r2SCAN predicts that P_Ni at the (101) twin boundary of MnP-type NiSi (one impurity atom per 1.01 nm²) (remark: not checked against measurements; the solute relaxes over 1 Å off that site) has an E_seg at the most stable segregation site, relative to a substitutional site in bulk NiSi (negative if bound) of -1.97 eV.